2H-BaNiO3 in P63/mmc by DFT (r2SCAN) → bulk modulus B_0 99 GPa
RuB₂ in C2/m, no. 12 by DFT (r2SCAN) → ΔH_f -0.28 eV per atom
Sc3NbP4 in Pm-3m by DFT (r2SCAN) → net magnetization 0.00 μ_B/atom
ZnIr₂KGe₂ in P4/nmm, no. 129 by r2SCAN+rVV10 → ΔH_f -0.30 eV per atom
TiNi5Pt5ZnAl8 in I-4 by DFT (r2SCAN) → density 9.99 g cm⁻³, cohesive energy per atom 5.11 eV per atom, total density of states (TDOS) at E_F 0.409 per eV per atom
LiSiSe₂ in P2/c, no. 13 by hybrid DFT (HSE06) → calculated lowest direct bandgap 2.62 eV, bandgap calculated with spin–orbit coupling (SOC) 2.59 eV
Mg7Co2O9 in C2/m by hybrid DFT (HSE06) → atomic volume 9.3 Å³/atom
ZnK₂Si₄ (100) surface in P-4m2, no. 115, same orientation, cut at a different position by DFT (r2SCAN) (remark: may be polar) → surface formation energy 0.29 J m⁻²
ReRu2Ir in Cmcm by DFT (r2SCAN) → atomic volume 13.9 Å³/atom
Co₃Si (311) surface in Fm-3m, no. 225 by DFT (r2SCAN) → surface formation energy 2.44 J m⁻²
Ga₂LiCsTe₂Se₂ in C2/m, no. 12 by r2SCAN+rVV10 → ⟨γ⟩_Wulff 0.20 J m⁻², largest {hkl} Wulff area fraction 32 %, flatness of the crystal's equilibrium form 1.51, elongation of the equilibrium crystal shape 1.7, Wulff shape sphericity Ψ 0.80, formation energy of a 5 nm nanoparticle -0.842 eV per atom
Ca2HfGeO6 in P21/c by hybrid DFT (HSE06) → high-frequency dielectric constant 3.80, frequency of the lowest-lying optic mode at the zone centre 104 1/cm, highest Γ-point phonon frequency including LO–TO splitting 815 1/cm
Hf3TaWSi3N in P-6c2, (0001) surface by DFT (r2SCAN) → electron work function 3.82 eV
TaS₂ in P-62c, no. 190 by r2SCAN+rVV10 → density 6.67 g cm⁻³, E_hull (compound itself excluded from the hull) 14 meV atom⁻¹, cohesive energy per atom 6.03 eV per atom, total density of states (TDOS) at E_F 0.58 per eV per atom [measured: TaS2 (phase not stated): density = 6.86 g/cm³, cohesive energy = 5.87 eV per atom]
NbSc₆Te₇I₇ in P321, no. 150 by r2SCAN+D4 → maximum local magnetic moment 1.33 μB, μ_0M 0.00 T, magnetic energy difference ΔE = E_other − E_FM (lowest-energy other order) -48 meV per magnetic atom
Ta₇Ba₂O₈S₂ in I4/mmm, no. 139 by DFT (r2SCAN) → shear modulus μ 89 GPa, E 220 GPa
Bi₁₆SnRhMg₁₈Na₁₈ in P4mm, no. 99 by r2SCAN+rVV10 → bulk modulus B_0 27 GPa
CoNiBe2 in Fm-3m, compare: elements by DFT-PBEsol → volume calculated with the PBEsol functional 8.48 Å³/atom, PBEsol formation energy -0.435 eV per atom
BiCs₂F₇ in Fmm2, no. 42 by r2SCAN+rVV10 → density 4.33 g cm⁻³, cohesive energy per atom 3.55 eV per atom
G-phase Ni₁₆Zr₆Ge₇ by DFT (r2SCAN) → atomic volume 13.3 Å³/atom
FeB₇As₈O₃₂ in I-4, no. 82 by r2SCAN+U → calculated bandgap 3.55 eV
SnIn₇Sc₇SrF₄₈ in P1, no. 1 by r2SCAN0 → density 3.63 g cm⁻³, E_hull (compound itself excluded from the hull) 25 meV atom⁻¹
NaLiGa4 in Immm by r2SCAN+rVV10 → shear modulus μ 29 GPa, E 72 GPa
Sn₄Ga₃In₃CdHg₃P₁₄ in C2, no. 5 by DFT (r2SCAN) → optical dielectric constant calculated with r2SCAN 11.47
Si₂O₃ in R-3c, no. 167 by DFT (r2SCAN) → atomic volume 15.2 Å³/atom
LaReIrSi2 in I-4m2, (001) surface by DFT (r2SCAN) → surface formation energy 1.39 J m⁻²
Zn₂P₂S₆ (11-2) surface in C2/m, no. 12 by DFT (r2SCAN) → surface formation energy 0.13 J m⁻²
Mg₃N₆Te₂ (01-15) surface in R-3, no. 148 by r2SCAN+rVV10 → surface formation energy 1.03 J m⁻²
YRh5 in P6/mmm, (0001) surface, slab: large by the study of adsorption in BEEF-vdW (on RPBE's structures) → BEEF-vdW error estimate for E_ads(H) 0.10 eV, σ(E_ads) of CH₃ from the BEEF-vdW ensemble 0.16 eV, BEEF-vdW ensemble spread of the difference between the H* and CH₃* binding energies 0.10 eV
Nb2Ga5Ge in P-4m2 by DFT (r2SCAN) → ΔH_f -0.24 eV per atom
K₂CN₂ in C2/m, no. 12 by derived from HSE06, and from the study of self-trapping (r2SCAN, with the carrier's self-interaction removed) → calculated band gap minus the self-trapped hole level depth 3.28 eV
Mo₃Mn₂Ni₃N₈ in Cm, no. 8 by DFT (r2SCAN) → ΔH_f -0.36 eV per atom